[r2SCAN meta-GGA] TiGaScZnO6 in P21/m: calculated band-gap energy = 1.64 eV
[HSE06+D3] Cs2SeS4 in C2: calculated band-gap energy = 2.32 eV